DFT results

| compound | symmetry | theory | result |
|---|---|---|---|
| Ni8GaGe2 | C2/m | DFT (r2SCAN) | orbital-resolved DOS at E_F for Ni 3d (eV⁻¹ per Ni atom) 0.79; orbital-resolved DOS at E_F for Ga 4s (eV⁻¹ per Ga atom) 0.064; orbital-resolved DOS at E_F for Ga 4p (eV⁻¹ per Ga atom) 0.25; orbital-resolved DOS at E_F for Ge 4s (eV⁻¹ per Ge atom) 0.081; orbital-resolved DOS at E_F for Ge 4p (eV⁻¹ per Ge atom) 0.28 |
| La2FePt3As4 | P-4m2 | DFT (r2SCAN) | orbital-resolved DOS at E_F for La 5d (eV⁻¹ per La atom) 0.47; orbital-resolved DOS at E_F for La 4f (eV⁻¹ per La atom) 0.10; orbital-resolved DOS at E_F for Fe 3d (eV⁻¹ per Fe atom) 1.35; orbital-resolved DOS at E_F for Pt 5d (eV⁻¹ per Pt atom) 0.23; orbital-resolved DOS at E_F for As 4s (eV⁻¹ per As atom) 0.033; orbital-resolved DOS at E_F for As 4p (eV⁻¹ per As atom) 0.24 |
| MgV2Ru3 | P4/mmm | DFT (r2SCAN) | orbital-resolved DOS at E_F for V 3d (eV⁻¹ per V atom) 0.88; orbital-resolved DOS at E_F for Ru 4d (eV⁻¹ per Ru atom) 0.23 |
| CaMg2Zn2Sn2 | R-3m | DFT (r2SCAN) | orbital-resolved DOS at E_F for Ca 3d (eV⁻¹ per Ca atom) 0.29; orbital-resolved DOS at E_F for Zn 3d (eV⁻¹ per Zn atom) 0.005; orbital-resolved DOS at E_F for Sn 5s (eV⁻¹ per Sn atom) 0.009; orbital-resolved DOS at E_F for Sn 5p (eV⁻¹ per Sn atom) 0.15 |